{"formula": "Ta2WC3", "sg": "P-3m1", "xc": "WC", "density of states within about 0.2 eV of the Fermi level [states/eV per atom]": 0.369}